First-principles data

## surface-hydroxylated m-HfO2(-111) (2.3 OH_t and 2.3 OH_br per nm²), F atom (bonded to C) of intact adsorbed CH2F2, 0.76 nm⁻² coverage
HSE06 ΔSCF on r²SCAN+rVV10 geometries results
remark: not checked against measurements
ΔBE(F 1s) vs. F bonded to C in CH2F2(g): -0.60 eV

## ZB gallium monoarsenide, cobalt interstitial (Co_i), charge state +1, 2 unpaired electrons
HSE06 (partly with r²SCAN force constants) + T-matrix results
remark: not checked against measurements; the defect's scattering is probably a little low; a charged defect's resonance can depend on the cell's size; leaves out scattering by the defect's spin or reorientation
frequency of the lowest phonon-scattering resonance, sharp or broad, determined from scattering phase shifts: 3.6 THz